compound & symmetry & case & functional & E$_{vac}$ − E$_{CBM}$ [eV] \\
\hline
GeSi$_3$ & I-42d & (110) face, d$_{slab}$ = 15.5 Å, hydrogen termination & TASK & 3.23 \\